Compound & Space group & Case & Theory & Result \\
\hline
Ca2 Hg1 Mg1 P4 & I$\bar{4}$m2 & - & DFT (PBEsol) & formation energy -0.57 eV per atom \\
Al2 Ga1 In1 Sb4 & P222 & applied [010]–[100] shear of +2.25% & PET-MAD-S 1.6 (machine-learned potential) & energy relative to the unstrained cell 0.851 meV/atom; shear stress 0.506 GPa \\